We ran DFT-r2SCAN on VC (Fm-3m, #225) (in tension along [100], other stresses relaxed) (remark: past the first instability in r2SCAN) and found that its true tensile stress (at 20% tensile strain) is 39.1 GPa and its true tensile stress (at 22.5% tensile strain) is 38.0 GPa.
We ran DFT-HSE06 on O vacancy with added Cl near the amorphous HfO2/amorphous InGaZnO4 interface (0.0 Å into the amorphous HfO2 from interface 1) (remark: one site in one model; includes a wider rearrangement of the stack; a lower structure may be missing; not checked against measurements) and found that its binding energy (positive if bound) relative to a free Cl atom (Fermi level at the VBM of amorphous InGaZnO4) is 0.91 eV, its binding energy (positive if bound) relative to a free Cl atom (Fermi level at mid-gap of amorphous InGaZnO4) is 2.22 eV and its binding energy (positive if bound) relative to a free Cl atom (Fermi level at the CBM of amorphous InGaZnO4) is 3.54 eV.